compound  space group  case  functional  specific surface energy [J m-2]
CsMoTcO7  Pma2  (010) surface  r2SCAN+U+rVV10  0.11
monoclinic Sc<sub>2</sub>Hf<sub>3</sub>N<sub>6</sub>(001)  C2/m  -  r2SCAN+rVV10  0.69